Simulation summary

hydrogen interstitial (H_i) in a-In-Ga-Sn-O with In:Ga:Sn = 1:1:1, mean across sites; DD-PBE0 (remark: a learned potential made the glass; not checked against measurements; some of its traps are shallow in r2SCAN, and may ionise in a larger cell); energy of a hydroxyl with two nearby trapped electrons relative to the hydride in charge state -1 -1.05 eV